We ran LDA on r2SCAN+rVV10 geometries on an isolated slab of 6 cation layers cleaved from bulk α-Al2O3 (corundum, R-3c) along the (11-20) plane (hkl in the 4.8 × 4.8 × 13.0 Å cell setting, O → 2 F substitution at a coverage of 2 per 36 Å² on each surface) (remark: not checked against measurements) and found that its surface energy (mean of both faces, relative to the crystal and free HF and H2O at 0 K) is 0.00 J/m^2, its energy relative to the bulk α (corundum, R-3c) phase and free HF and H2O at 0 K is -0.6 meV per cation, its ΔE per O → 2 F exchange vs. the bare slab (HF in, H2O out, negative if favorable) is -2.670 eV and its absolute vacuum-level difference between the two surfaces is 0.00 eV. We ran HSE06 on r2SCAN geometries on an O atom (bonded to 1 In and 3 Zn; 3.04 Å from the defect) at an O vacancy (charge 0; the missing O was bonded to 1 In, 2 Ga and 1 Zn; nearest metals In at 1.2 Å, Ga at 1.7 Å, Ga at 2.3 Å, Zn at 2.6 Å and In at 3.6 Å) in amorphous phase of InGaZnO4 (270 K/ps quench) (remark: such values missed their lab check; a learned potential made the glass) and found that its C_Q(¹⁷O) is -2.17 MHz. When the etch step (*O)(*Si)(*SiCl)SiCl + Cl2(g) → (*Si)(*SiCl)SiCl2 + *OCl (Cl2 breaking the Si-O back bond; O inserted in one of its back bonds) on (2×1) Si(100) with one chlorine atom chemisorbed on each atom of the surface dimers (1.18 nm² surface cell) is calculated with HSE06-D3(BJ)//r2SCAN+rVV10 (remark: not checked against measurements), the relative energy of the product (separated reactants = 0) is 2.05 eV. We ran CCSD(T)//ωB97X-D3(BJ) on the gas-phase dissociative electron attachment e⁻ + SnH3(SiH3) → SnH3 + SiH3⁻ (remark: not checked against measurements) and found that its thermodynamic threshold (T = 0 K) is 1.46 eV. When 0.781 at.% Al-substituted Si (Fd-3m, impurity density 3.9×10²⁰ cm⁻³) (periodically repeated neutral impurity with -43m point symmetry, at the pure host's r2SCAN lattice constants) is calculated with r2SCAN (remark: not checked against measurements), the average Al nearest-neighbor distance is 2.415 angstrom, the displacement of the Al atom from its ideal lattice site is 0.00 angstrom and the mean NN distance d_NN of the replaced atom (undoped host) is 2.357 angstrom. When gaseous Al(SiH3)Cl⁻ (singlet, anion of: chloro(silyl)aluminium) is calculated with ωB97X-D3(BJ), the zero-point vibrational energy is 0.656 eV, the min. harmonic vib. freq. is 68 cm⁻¹ and the highest harmonic vibrational frequency is 2090 cm⁻¹. We ran HSE06 on r2SCAN geometries on an O atom (bonded to 2 In and 1 Zn; 3.38 Å from the defect) at interstitial H (charge -1; as a hydroxyl; nearest metals In at 2.5 Å, In at 2.6 Å, In at 2.6 Å, In at 2.7 Å and Zn at 3.4 Å) in amorphous multicomponent oxide with In, Ga and Zn cations in a mole ratio of 5:1:3 (remark: such values missed their lab check; a learned potential made the glass; it may ionize in a larger cell; metals trap two of the electrons, and in HSE06 such forms are almost never as stable as charge +1; includes a lasting rearrangement of the glass) and found that its C_Q(¹⁷O) is 6.24 MHz. When the reaction Hf(CH3COO)3* + CH3COOH(g) → Hf(CH3COO)4* + H* (on O) at a top Hf atom (originally bonded to 5 O) on amorphous HfO2 at zero adsorbate coverage (1.19 nm² surface cell) is calculated with RPBE//r2SCAN+rVV10 (remark: not checked against measurements; a state may be metastable; crowded by its periodic images; one patch of a glass that a learned potential made), the reaction energy ΔE for taking up the ligand is -0.43 eV. We ran r2SCAN on an O atom (bonded to 3 Ga; 2.44 Å from the defect) at interstitial H (charge -1; as H on metal; nearest metals Zn at 1.5 Å, Ga at 2.1 Å, In at 3.3 Å, Zn at 3.4 Å and Ga at 3.5 Å) in amorphous multicomponent oxide with In, Ga and Zn cations in a mole ratio of 1:2:1 (remark: such values missed their lab check; a learned potential made the glass; usually not the lowest form at this charge; includes a lasting rearrangement of the glass) and found that its C_Q(¹⁷O) is 7.01 MHz and its asymmetry parameter of the nuclear quadrupole interaction is 0.10. We ran PBE0-D3(BJ)/SMD//B3LYP-D4 on the aqueous cleavage of the Si-O bond of Si(NH2)2(OH)-OSiH3 (a cluster model of silicon oxynitride) by acid hydrolysis with H3O⁺ (3 further explicit waters, etchant at 1 mol/L, associative path) (remark: this method missed its lab check; the change with temperature is unreliable; probably overstates the barrier, as another protonated group would leave first) and found that its log10 of the reaction rate per bond in 1/s from the Eyring equation at 80 °C with 1 M etchant is 3.5 and its log10 of the reaction rate per bond in 1/s from the Eyring equation at 160 °C with 1 M etchant is 5.2. When the reaction N-H* + Ge2H6 → N-GeH2(GeH3)* + H2 on amorphous Si3N4 film surface with NH2 and NH site densities of 4.3 and 4.3 nm⁻², respectively (1.16 nm² supercell) is calculated with r2SCAN+rVV10 (remark: one patch of a glass that a learned potential made; the slab has a lower form), the H-H separation at the saddle point (bond formed in the reaction) is 1.76 angstrom, the d_TS(Ge–N) of the bond formed in the reaction is 1.95 angstrom, the N–H separation at the saddle point for the bond that breaks is 1.03 angstrom, the Ge–H separation at the saddle point for the bond that breaks is 2.26 angstrom and the lower bound on ν_imag of the transition state is 226 cm⁻¹. We ran r2SCAN+rVV10 on a surface N atom (bonded to H and Si, and to Hf of the adsorbate; 0.4 Å below the adsorbate-free surface's top heavy atom) beside the adsorbed product of the step N-H* + HfCl4 → N-HfCl3* + HCl on α-cristobalite SiO2(101) with 4.9 NH2 per nm² (coverage 0.61 per nm²) (remark: one of several forms of this termination; the surface is metastable, as it has a lower form; the product may have lower forms) and found that its internuclear distance of the nitrogen-hydrogen bond is 1.02 angstrom, its internuclear distance of the nitrogen-silicon bond is 1.70 angstrom and its N–Hf bond length to the adsorbate is 2.06 angstrom.